Simulation summary

r2SCAN+rVV10 with HSE06 band edges predicts that zircon-type NbBO4(100) covered by tetragonal ZrO2(101) has a band offset VBM(film) − VBM(substrate) of -0.43 eV and a band offset CBM(film) − CBM(substrate) of 0.96 eV.